Computed values

Within RPBE, Si dangling bond back-bonded to two Si and one O near the HfO2/Si(001) interface (0.4 Å into the Si from interface 1, the upper (001) face of Si against HfO2, total charge 0, reaction: Si• + HCl → Si-Cl + H) (remark: one path at one site in one model; the released atom ends up bonded, not free; the start was held apart, and is no minimum; not checked against measurements) is found to have an energy of the initial state relative to the neutral dangling bond alone and HCl in the gas of 1.64 eV.
a germanium dangling bond with two O back-bonds and one Ge back-bond near the GeO2/Ge(001) interface (model no. 2) (1.1 Å into the amorphous GeO2 from interface 1, total charge 0, reaction: Ge• + HCl → Ge-Cl + H) was studied in r2SCAN (remark: one path at one site in one model; the released atom ends up bonded, not free; may include a change elsewhere in the stack; the start is hardly a minimum; not checked against measurements), where its energy of the initial state relative to the neutral dangling bond alone and HCl in the gas equals 0.43 eV.
Within HISS, Ge dangling bond back-bonded to two Ge and one O near the Al2O3/Ge(001) interface (0.9 Å into the Ge from interface 1, the upper (001) face of Ge against Al2O3, total charge 0, reaction: Ge• + HCl → Ge-Cl + H) (remark: one path at one site in one model; the released atom ends up bonded, not free; not checked against measurements) is found to have an energy of the initial state relative to the neutral dangling bond alone and HCl in the gas of 0.65 eV, an energy of the transition state relative to the neutral dangling bond alone and HCl in the gas of 0.95 eV and an energy of the final state relative to the neutral dangling bond alone and HCl in the gas of -0.39 eV.
Within RPBE, Si dangling bond back-bonded to two Si and one O near the HfSiO4/Si(001) interface (0.7 Å into the Si from interface 1, the upper (001) face of Si against HfSiO4, total charge 0, reaction: among the atoms of Si• + HCl, a step that breaks O-Hf and O-H and forms Si-H and Si-Cl) (remark: one path at one site in one model; the start was held apart, and is no minimum; not checked against measurements) is found to have an energy of the initial state relative to the neutral dangling bond alone and HCl in the gas of 1.40 eV.